Simulation summary

formula; case; method; remark; result
Si dangling bond (backed by two O and one Si) with As in place of the Si near the interface of SiO2 on Si0.75Ge0.25(110) strained to Si; 1.4 Å from interface 1 on the amorphous SiO2 side; DFT-HSE06; "one site in one model; not checked against measurements"; passivation reaction energy (negative if exothermic) exchanging atoms with grey As and Si (Fermi level at mid-gap of Si0.75Ge0.25) 1.18 eV
unsupported 4-cation-layer slab model of the rutile (P42/mnm) GeO2 (110) surface; 2×1 cell, 1 × (O → 2 F) on each face, 36 Å² cell; r2SCAN+rVV10; not checked against measurements; "cation interlayer distance d_1,2, counted from the surface and averaged over the two sides of the slab 3.137 Å; cation interlayer distance d_2,3, counted from the surface and averaged over the two sides of the slab 3.118 Å"
amorphous oxide with a metal composition of In:Ga:Zn = 10:1:1; "O atom (neighbours In at 2.13 Å (which has 5 O), In at 2.14 Å (5 O), In at 2.29 Å (5 O), In at 2.29 Å (5 O); 2.79 Å from the defect) at an O vacancy (charge +2; the missing O was bonded to 3 In and 1 Zn; nearest metals In at 2.0 Å, Zn at 2.2 Å, In at 2.2 Å, In at 2.9 Å and Zn at 3.1 Å), broadening = 1 eV, energy calibrated to expt. ZnO peak"; LAK with a full core hole on r2SCAN geometries; "not checked against measurements; a learned potential made the glass; includes a lasting rearrangement of the glass"; "X-ray absorption cross-section σ at O K-edge peak 1 of 3 1.14 Mb; σ_abs at O K-edge peak 2 of 3 0.80 Mb; absolute height of the 3rd of 3 oxygen K-edge absorption peaks 0.40 Mb"
Y substituting for Ta in amorphous TaB2; averaged over the different sites; RPBE on r2SCAN geometries; "not checked against measurements; a learned potential made the glass; sites were chosen for an easy hop of the host's atom"; "E_bind to an adjacent Ta vacancy (> 0 for attraction) 0.28 eV; vacancy-mediated migration barrier into an adjacent Ta vacancy 1.23 eV; ΔQ relative to Ta self-diffusion (ΔEm − Eb, vacancy mechanism, Eb > 0 for attraction) -0.89 eV"